First-principles data

Within DFT-r2SCAN, KBiHf2O6 [Pmm2] (+3% uniaxial strain along [010], other dimensions held) (remark: doubtful) is found to have a hole effective mass (harmonic mean over directions) of 1.789 m0 and a strain energy Es of 9.284 meV per atom.